| compound | symmetry | system | theory | computed Eg,surf [eV] |
|---|---|---|---|---|
| double perovskite Mn₂CrSbO₆ | - | (101)-oriented surface, O-terminated, with O and O beneath | r2SCAN+U | 1.19 |
| BaAl₄Sb₂O₁₂ | I4/m | (110)-oriented surface, terminated by half a plane of Ba, with 3 O beneath | r²SCAN | 3.45 |
| Ba₂ReO₅ | Pnma | (100)-oriented surface, terminated by BaO₂ (out of BaReO₂), with O, Re (out of BaReO₂) and BaO beneath | r²SCAN | 0.00 |
| BiSb₃S₆ | P2₁/m | (101̄)-oriented surface, Sb-terminated, with S and S beneath | r2SCAN+rVV10 | 0.98 |
| La₃AlCrS₇ | P2₁ | (100)-oriented surface, La-terminated, with LaS₂ beneath | r²SCAN | 0.70 |
| strontium selenite | Pnma | (100)-oriented surface, O-terminated, with Se beneath | r²SCAN | 4.29 |
| ZnAl₂Se₂S₂ | C2 | (100)-oriented surface, terminated by Se (out of SeS), with S (out of SeS) and ZnAl₂ beneath | r²SCAN | 2.03 |
| LiMo₃O₄(PO₄)₃ | P1̄ | (001)-oriented surface, O-terminated, with O beneath | r2SCAN+U | 1.60 |
| Ba₂CePtO₆ | Fm3̄m | (110)-oriented surface, terminated by 2 O, with Ba₂CePtO₂ beneath | r²SCAN | 0.00 |
| low-temperature La₂WO₆ | - | (100)-oriented surface, terminated by half a plane of La₄O₂, with 4 O beneath | r²SCAN | 3.54 |
| LiGeTaO₅ | C2/c | (110)-oriented surface, Ge-terminated, with LiO₂ beneath | r²SCAN | 3.49 |
| TaWO4 | Cmmm | (010) surface, ending in O over TaWO2 | r2SCAN+U | 0.70 |
| Ca₁₀(PO₄)₆Te | P3̄ | (011̄1)-oriented surface, O-terminated, with Ca and O beneath | r²SCAN | 2.65 |
| CsOH·3H₂O | P2₁/c | (100)-oriented surface, terminated by half a plane of H, with half a plane of O, half a plane of H and 2 H beneath | r2SCAN+rVV10 | 4.68 |
| C8H8CoN4O2S2 | P21/c | (001) surface, ending in HO over H | r2SCAN+rVV10 | 0.93 |
| Ba2La2NiTe2O12 | R-3 | (10-17) surface, ending in half a plane of O over O | r2SCAN+U | 2.51 |